DFT results

Cd₃MgS₂Se₂ [Fmm2]; DFT-PBEsol; ΔHf: -0.8 eV/atom
scandium aluminum silicide ScAlSi₂ [P-3m1]; DFT-r2SCAN; ΔHf: -0.4 eV/atom
Rb-Mg-Bi compound RbMg₄Bi₃ [P4/mmm]; r2SCAN+D3(BJ) (remark: doubtful: it includes the strain energy of another functional's geometry); ΔHf: -0.4 eV/atom
CdMg₂GeO₄ [Cm]; DFT (LDA) (remark: doubtful: it includes the strain energy of another functional's geometry); ΔHf: -2.0 eV/atom
ordered Sn₃.₅Si₂.₅C [R3m]; DFT-PBEsol; ΔHf: 0.5 eV/atom
Nb3MoRu2 [P4/mmm]; revTPSS (remark: doubtful: it includes the strain energy of another functional's geometry); ΔHf: -0.2 eV/atom
NbCoNO [P4/nmm]; DFT-PBEsol; ΔHf: -0.9 eV/atom
Ti-Cu-Pt-Al compound TiCuPtAl [F-43m]; rev-vdW-DF2 (remark: doubtful: it includes the strain energy of another functional's geometry); ΔHf: -0.7 eV/atom
potassium barium arsenide KBaAs [P-62m]; MS2; ΔHf: -0.8 eV/atom
Co-Pt compound CoPt₃ [I4/mmm]; DFT (LDA); ΔHf: 0.0 eV/atom
Ti-W-Co compound TiW₃Co₈ [P3m1]; PET-OMat-S (machine-learned potential); ΔHf: -0.1 eV/atom
titanium chromium carbide Ti₃Cr₃C₄ [P3m1]; PET-OMat-S (machine-learned potential); ΔHf: -0.3 eV/atom
MgSnO₃ (magnesium metastannate) [P4/mbm]; DFT-r2SCAN; ΔHf: -2.0 eV/atom
SrPt2O6 [P-31m]; DFT-PBEsol; ΔHf: -1.1 eV/atom
Fe-Co-Ni compound Fe₁₂Co₃Ni [Pm-3m]; SOGGA; ΔHf: 0.0 eV/atom
scandium yttrium gallium phosphide Sc₂Y₂GaP₅ [R-3m]; DFT-HSE06 (remark: doubtful: it includes the strain energy of another functional's geometry); ΔHf: -1.3 eV/atom